InGa$_{2}$AlO$_{6}$ in R3, no. 146, R3 configuration, 50% heteroatomic pairs by r2SCAN meta-GGA -> calculated band gap 2.98 eV
SiGe$_{5}$P$_{8}$ in Cc, no. 9 by HSE06@PBE -> calculated band gap 0.38 eV
YCl$_{3}$ in P6$_{3}$/m, no. 176 by rSCAN -> calculated band gap 4.51 eV
MgZnHf$_{2}$O$_{6}$ in R3, no. 146, keeping the MgZnGe$_{2}$O$_{6}$ lattice by HSE06@PBE -> calculated band gap 6.57 eV